First-principles data

Xe in No. 194 | HSE06+D3 | volume per atom: 72 Å3/atom
MnCr2SnO6 in R3 | PBEsol+SOC | largest local spin magnetic moment μ_spin: 4.330 Bohr magnetons | largest single-atom μ_orb (magnitude): 0.033 Bohr magnetons